Simulation summary

Crystal  Case  Method  Remark  Result
amorphous Si3N4 with 4.3 NH2 and 4.3 NH per nm²  reaction [C2H3O2]* + RuCp2 → C5H5* + [C2H3O2]Ru(C5H5) (RuCp2 = bis(cyclopentadienyl)ruthenium) at a full inhibitor layer of acetic acid (bound by AcOH + NH2* → C2H3O2* + NH3; 4.3 per nm²), 1.16 nm² cell, gas at 10 Pa  transition-state theory on optB88-vdW//r2SCAN+rVV10  not checked against measurements; from a constrained structure, not a true saddle; its edge-sharing tetrahedra may be unusually reactive; one patch of a glass that a learned potential made; the final products' energy is unknown; the slab has a lower form; with estimated vibrations  log10 of the net rate per site in s⁻¹ at 150 °C, for this reaction in the absence of competing ones -46.6; log10 of the net rate per site in s⁻¹ at 250 °C, for this reaction in the absence of competing ones -37.8; log10 of the net rate per site in s⁻¹ at 350 °C, for this reaction in the absence of competing ones -31.8
amorphous SiO2 surface with an OH density of 4.1 nm⁻²  reaction [CH3O3S]* + MoCl5 → Cl* + [CH3O3S]MoCl4 at a full inhibitor layer of methanesulfonic acid (bound by MeSO3H + OH* → CH3SO3* + H2O; 3.4 per nm²), 1.45 nm² cell, gas at 10 Pa  transition-state theory on HSE06-D3(BJ)//r2SCAN+rVV10  not checked against measurements; a structure isn't fully relaxed; from a constrained structure, not a true saddle; one patch of a glass that a learned potential made; the slab has a lower form; with estimated vibrations  log10 of the net rate per site in s⁻¹ at 250 °C, for this reaction in the absence of competing ones -5.2; log10 of the net rate per site in s⁻¹ at 400 °C, for this reaction in the absence of competing ones -4.2; log10 of the net rate per site in s⁻¹ at 550 °C, for this reaction in the absence of competing ones -3.5